{"compound": "BaLaMgRuO6", "space_group": "I-4", "system": "neutral O vacancy", "method": "r²SCAN", "change of the net moment by a vacancy [μB]": 1.54}
{"compound": "Bi3AsS3", "space_group": "P2_1/m, monoclinic", "system": "neutral S vacancy", "method": "r²SCAN", "change of the net moment by a vacancy [μB]": 0.00}